compound; space group; system; functional; remark; result
Ni₁₂MgSi₃; P4/mmm; -; optB86b-vdW; -; magnetization M 0.06 μ_B/atom
HfGeO4; I41/amd; -; HSE; -; calculated bandgap energy 6.29 eV
Co₄LiGaGe₂; P4/mmm; -; LDA (VWN); -; average DOS within approximately ±0.2 eV of the Fermi level 0.646 states/eV per atom
La₂Cr₂CSi₂; I4/mmm; -; r²SCAN; -; "length of lattice vector a 4.017 angstrom; c 16.33 angstrom; density ρ 5.670 g cm⁻³; average nearest-neighbor distance ⟨d_NN⟩ 2.294 angstrom; min. La–1NN distance 2.539 angstrom; d_max from La to its first coordination shell 2.539 angstrom"
ordered NbReS₀.₅Te₃.₅; P3m1; -; r²SCAN; doubtful; spin polarisation in the vicinity of the Fermi level 7.88 %
BaGd₂Te₃; C2/m; -; GGA-PBEsol; -; "density ρ 7.099 g cm⁻³; average nearest-neighbor distance ⟨d_NN⟩ 3.147 angstrom; length of lattice vector a 7.763 angstrom; b-axis lattice constant 4.473 angstrom; c 11.25 angstrom; lattice parameter β (conventional cell) 90.07 deg"
TaFeTe2; P3m1; spins parallel; HSEsol; -; magnetization M 0.25 μ_B/atom
HfSnS₂Te₂; P-3m1; +1% biaxial strain in the (0001) plane; HSE06+D3(BJ); -; average DOS within approximately ±0.2 eV of the Fermi level 0.126 states/eV per atom
V₆NiGa; Pm-3; on the lattice of Mo6NiGa; r²SCAN; -; "reflectance (589 nm) 63.66 %; refractive index at 589 nm 2.766; imaginary refractive index (589 nm) 4.033; refractive index at 193 nm 1.262; imaginary refractive index (193 nm) 2.151"
CuCdF₅; C2/m; -; r²SCAN; -; magnetization M 0.26 μ_B/atom
Na3AsS4; I-43m; -; r²SCAN; -; conduction-band effective mass 0.61 m₀
Ba₂CN₂Cl₂; C2/m; on the lattice of Eu2CN2Cl2; DD-r2SCANH; -; calculated minimum vertical band gap 6.301 eV